* InP [P42/mnm], (100) surface, 14.3 Å film: r²SCAN calculated minimum direct band gap 1.429 eV [lab value: bulk InP (cubic (-43m), F-43m): band gap 1.35 eV]
* Co₇Ge₃ [C2/m], (100) facet, 12.0 Å thick: HSE magnetic moment 1.13 Bohr magnetons per atom
* mercuric cyanamide [C2/m]: r²SCAN (remark: doubtful: two programs disagree under PBEsol) calculated band-gap energy 0.96 eV
* MgZr₃Rh₄ [R3̄m], neutral magnesium-on-rhodium antisite defect (14-fold site), simulation box of 32 atoms: r²SCAN density of states within about 0.4 eV of the Fermi energy 0.682 states/eV per atom
* Ir₃PtCu₄ [C2/m]: r²SCAN density of states within about 0.4 eV of the Fermi energy 1.064 states/eV per atom
* Y₂Pt₂In₃ [C2/m], (001) facet, 20.3 Å thick: r²SCAN+SOC calculated band-gap energy 0.00 eV
* MgNb₂Ir₂ [P4/mbm], (100) facet, 7.6 Å thick: HSE work function Φ 4.17 eV
* La₂Cu₄As₂P [C222₁]: r²SCAN+SOC calculated band-gap energy 0.00 eV
* BaMnFeAs₂ [I4̄m2], (100) facet, 3.9 Å thick: HSE03 (remark: doubtful: it includes the strain energy of another functional's geometry) E_surf 0.66 J m-2
* Rh3Ni3Cu2Al8 [P4/mmm], neutral Cu-on-Rh antisite (site 1 of 3), 32-atom cell: GGA-PBEsol density of states within about 0.4 eV of the Fermi energy 0.350 states/eV per atom
* K₂BC₃N₃ [Fdd2], (010) facet, 13.3 Å thick: r²SCAN CBM depth below vacuum 1.24 eV
* ordered Ba₂VSe₂.₅S₁.₅ [P1]: r²SCAN volume per atom 29.9 Å³ per atom
* Hf₂Ta₅C₇ [R3̄m]: r²SCAN+rVV10 (remark: doubtful: it includes the strain energy of another functional's geometry) formation enthalpy -0.89 eV/atom
* Ga2Al3O8 [C2/m], P substituting for O (site 1 of 3), 1 in 16: r²SCAN density of states within about 0.4 eV of the Fermi energy 0.102 states/eV per atom
* V3Cu2 [I4/mmm]: r²SCAN density of states within about 0.4 eV of the Fermi energy 0.727 states/eV per atom
* FrLiMgTe₂ [I4̄m2], (100) facet, 11.5 Å thick: HSE (remark: doubtful: the cells may differ in a second way, such as a distortion that only some of them made, so their differences needn't come from the stated change) VBM depth below vacuum 4.90 eV